First-principles data

La-Ni compound La2Ni in I4/mcm, no. 140 by r2SCAN => density of states within about 0.2 eV of the Fermi level 1.039 states/eV per atom, Drude plasma energy (mean over directions) 3.385 eV, Drude plasma energy (in the basal plane) 3.074 eV, Drude plasma energy (along c) 3.933 eV, resistivity times mean free path, ρλ (mean over directions) 16.65 10⁻¹⁶ Ω m², resistivity times mean free path, ρλ (in the basal plane) 19.08 10⁻¹⁶ Ω m²
calcium indium oxide (Ca3InO) in Pm-3m, no. 221 by v2-sregTM => density of states within about 0.2 eV of the Fermi level 0.685 states/eV per atom
Au-Sn compound AuSn2 in Pnnm, no. 58, +4.5% isotropic strain within the (010) plane by rev-vdW-DF2 => density of states within about 0.2 eV of the Fermi level 0.452 states/eV per atom, mean in-plane stress, positive in tension 0.452 GPa
HfZr2 in P6/mmm, -1.5% biaxial strain in the (0001) plane, other dimensions held by r2SCAN => density of states within about 0.2 eV of the Fermi level 0.673 states/eV per atom, mean Fermi velocity 4.112 10⁵ m/s, energy relative to the unstrained cell 8.429 meV/atom, mean in-plane stress, positive in tension -4.098 GPa
Hf-Ti-Co-W compound HfTiCo2W2 in Imm2, no. 44 by r2SCAN+rVV10 => density of states within about 0.2 eV of the Fermi level 1.123 states/eV per atom
Si2Al in P4/mmm, no. 123 by WC => density of states within about 0.2 eV of the Fermi level 0.406 states/eV per atom, mean Fermi velocity 10.07 10⁵ m/s
TiPb2S3Se3 in P3m1, no. 156 by vdW-DF3-opt1 => density of states within about 0.2 eV of the Fermi level 0.452 states/eV per atom
TaNb2W2Mo in Cmmm by PBEsol+SOC => density of states within about 0.2 eV of the Fermi level 0.677 states/eV per atom